When NaBiSe2 (I4_1/amd) is calculated with HSE06 with spin-orbit coupling, the calculated electronic band gap is 0.06 eV. When Al5SbAs4 (I-4) is calculated with r²SCAN+rVV10, the ΔHf is -0.52 eV/atom.